Within r²SCAN on HSE06 geometries, the Ni_Hf defect in monoclinic HfO2 (charge 0, spin 1, about C1 symmetry, nucleus: O with 3 Hf at 2.03 to 2.16 Å, 4.5 Å from the atom with the most spin) (remark: the ground state is unsure) is found to have a quadrupole coupling eQVzz/h of ¹⁷O of -1.13 MHz and a net spin on the atom (in its Voronoi cell) of 0.043 electrons.

Within PBEsol on HSE06 geometries, the Au_Si defect in α-quartz SiO2 (charge 0, spin 1/2, about C1 symmetry, nucleus: O with 1 Si at 1.65 Å and 1 Au at 1.89 Å, 3.69 Å from the atom with the most spin) (remark: the sign means little, as η is near 1) is found to have a quadrupole coupling eQVzz/h of ¹⁷O of -6.72 MHz.